| Crystal | Space group | Functional | Result |
|---|---|---|---|
| Zr2Pt2Au | P4/mbm | r2SCAN meta-GGA | electric field gradient (EFG) Vzz at platinum nuclei 25.6 ×10²¹ V/m²; η of the EFG at Pt 0.12 |
| AuGaSb | P-1 | r2SCAN meta-GGA | electric field gradient (EFG) Vzz at gold nuclei -13.0 ×10²¹ V/m²; η of the EFG at Au 0.93; Au quadrupolar coupling magnitude 172 MHz; highest nuclear quadrupole resonance frequency of gold 97.7 MHz |
| Ca5AgAu2 | I4/mcm | r2SCAN meta-GGA | electric field gradient (EFG) Vzz at gold nuclei -9.63 ×10²¹ V/m²; η of the EFG at Au 0.25; Au quadrupolar coupling magnitude 127 MHz; highest nuclear quadrupole resonance frequency of gold 64.3 MHz |
| PdIrVO6 | P-31c | r2SCAN meta-GGA | electric field gradient (EFG) Vzz at iridium nuclei -5.44 ×10²¹ V/m²; η of the EFG at Ir 0.00; Ir quadrupolar coupling magnitude 107 MHz; highest nuclear quadrupole resonance frequency of iridium 53.7 MHz |
| TmPt2 | Fd-3m | r2SCAN meta-GGA | electric field gradient (EFG) Vzz at platinum nuclei -25.2 ×10²¹ V/m²; η of the EFG at Pt 0.00 |
| Cr2RhPt | I-4m2 | r2SCAN meta-GGA | electric field gradient (EFG) Vzz at platinum nuclei -7.77 ×10²¹ V/m²; η of the EFG at Pt 0.11 |
| NdIrGe2 | Immm | r2SCAN meta-GGA | electric field gradient (EFG) Vzz at iridium nuclei -16.1 ×10²¹ V/m²; η of the EFG at Ir 0.85; Ir quadrupolar coupling magnitude 318 MHz; highest nuclear quadrupole resonance frequency of iridium 177 MHz |
| LaCeCu2O2Te2 | Pm | r2SCAN meta-GGA | electric field gradient (EFG) Vzz at lanthanum nuclei 9.94 ×10²¹ V/m²; η of the EFG at La 0.08; La quadrupolar coupling magnitude 49.5 MHz; highest nuclear quadrupole resonance frequency of lanthanum 10.6 MHz |
| BaNiIrZn | R3m | r2SCAN meta-GGA | electric field gradient (EFG) Vzz at iridium nuclei 12.6 ×10²¹ V/m²; η of the EFG at Ir 0.00; Ir quadrupolar coupling magnitude 249 MHz; highest nuclear quadrupole resonance frequency of iridium 124 MHz |
| Mg8PtZn2 | C2/m | r2SCAN meta-GGA | electric field gradient (EFG) Vzz at platinum nuclei -6.98 ×10²¹ V/m²; η of the EFG at Pt 0.68 |
| Co2Pt | I4/mmm | r2SCAN meta-GGA | electric field gradient (EFG) Vzz at platinum nuclei 11.2 ×10²¹ V/m²; η of the EFG at Pt 0.00 |
| Sc3IrGa3Si2 | P-62m | r2SCAN meta-GGA | electric field gradient (EFG) Vzz at iridium nuclei 5.81 ×10²¹ V/m²; η of the EFG at Ir 0.00 |
| Mg2NiAu | P4/mmm | r2SCAN meta-GGA | electric field gradient (EFG) Vzz at gold nuclei 15.2 ×10²¹ V/m²; η of the EFG at Au 0.00; Au quadrupolar coupling magnitude 201 MHz; highest nuclear quadrupole resonance frequency of gold 101 MHz |
| PtCu4Au3 | I4/mmm | r2SCAN meta-GGA | electric field gradient (EFG) Vzz at platinum nuclei 6.94 ×10²¹ V/m²; η of the EFG at Pt 0.00 |
| PdPtBi4 | P21/c | r2SCAN+rVV10 | electric field gradient (EFG) Vzz at palladium nuclei -0.83 ×10²¹ V/m²; η of the EFG at Pd 0.61; Pd quadrupolar coupling magnitude 13.3 MHz; highest nuclear quadrupole resonance frequency of palladium 3.76 MHz; electric field gradient (EFG) Vzz at platinum nuclei -2.87 ×10²¹ V/m²; η of the EFG at Pt 0.57 |
| AgAu5Bi | P4/mmm | r2SCAN meta-GGA | electric field gradient (EFG) Vzz at silver nuclei -0.04 ×10²¹ V/m² |